Computed values

anatase TiO₂, Co-on-Ti substitution (Co_Ti), charge -2, spin 3/2, about C2 symmetry, nucleus: O with 2 Ti at 1.83 to 1.92 Å and 1 Co at 2.02 Å, 2.02 Å from the atom with the most spin, mean of 2 alike by PBEsol on HSE06 geometries (remark: another electronic state than HSE06's) → isotropic ¹⁷O HFCC -16.8 MHz, anisotropic ¹⁷O hyperfine coupling constant b (A∥ = a + 2b) -2.32 MHz, ¹⁷O NQCC -1.42 MHz, Voronoi spin population of the atom 0.055 electrons
amorphous In-Ga-O with In:Ga = 2:1, In atom (bonded to 5 O; 2.63 Å from the defect) at interstitial H (charge -1; as a hydroxyl; nearest metals In at 2.6 Å, In at 2.6 Å, In at 2.8 Å, In at 2.9 Å and In at 3.3 Å) by HSE06 on r2SCAN geometries (remark: such values missed their lab check, which had only other elements; a learned potential made the glass; metals trap two of the electrons, and in HSE06 such forms are almost never as stable as charge +1) → C_Q (e²qQ/h) of ¹¹⁵In 352 MHz